We ran DFT-r2SCAN on an O atom (bonded to 1 In, 1 Ga and 2 Zn; 3.16 Å from the defect) at an O vacancy holding one H (charge +1; as H on metal; the missing O was bonded to 1 In and 2 Zn; nearest metals Zn at 2.0 Å, In at 2.1 Å, Zn at 2.3 Å, Ga at 2.8 Å and Ga at 3.0 Å) in InGaZnO4 in the amorphous state (remark: such values missed their lab check; a learned potential made the glass) and found that its ¹⁷O quadrupolar coupling constant C_Q is -2.41 MHz and its EFG asymmetry parameter η is 0.43.